Sn₂BaGe₂ (space group I4/mmm), 119Sn Mössbauer spectroscopy / r²SCAN / isomeric shift of Sn referred to CaSnO₃ or SnO₂ 2.56 mm/s / quadrupole splitting (QS) at the Sn site 0.95 mm/s / Sn-site V_zz -11.5 ×10²¹ V/m² / asymmetry parameter η of the Sn EFG tensor 0.00